DFT results

SnF4 (001), reaction Sn(dmae)2* + 2 F* → Sn vacancy + SnF2(dmae)2(g) (dmae = 2-dimethylaminoethoxide) at a top Sn atom (originally bonded to 6 F), periodic surface cell, 1.65 nm² in area by RPBE//r2SCAN+rVV10 (remark: not checked against measurements) -> desorption energy of the etching product 0.92 eV
hexacoordinate site on the (100) face of ScF3, reaction Sc(OCH3)* + 2 F* → Sc vacancy + ScF2(OCH3)(g) at a top Sc atom (originally bonded to 6 F), periodic surface cell, 1.62 nm² in area by rev-vdW-DF2//r2SCAN+rVV10 (remark: not checked against measurements; includes a rearrangement of the surface; the vacancy's form may be peculiar to r2SCAN+rVV10) -> desorption energy of the etching product 4.47 eV
fluorinated monoclinic ZrO2(-111), with 18.0 F per nm², reaction Zr(hfac)3* + F* → Zr vacancy + ZrF(hfac)3(g) at a top Zr atom (originally bonded to 6 F; already out on the surface, 6.4 Å from its lattice site), in a rebuilt form of the surface, 1.33 nm² cell by HSE06-D3(BJ)//r2SCAN+rVV10 (remark: not checked against measurements; crowded by its periodic images; the surface has many rebuilt forms, and lower ones may exist; the surface is metastable, as it has a lower form) -> desorption energy of the etching product 2.92 eV
fluorinated (110) surface of rutile SnO2 bearing 9.3 F atoms per nm², reaction SnBr* + 3 F* → Sn vacancy + SnF3Br(g) at a top Sn atom (originally bonded to 5 O and 1 F), periodic surface cell, 1.29 nm² in area by HSE06-D3(BJ)//r2SCAN+rVV10 (remark: not checked against measurements; sensitive to the slab's thickness) -> desorption energy of the etching product 5.60 eV